crystal; space group; case; functional; magnetic moment [μB per atom]
VOF2; Imm2, orthorhombic; sheet, 1 layer; rev-vdW-DF2; 0.25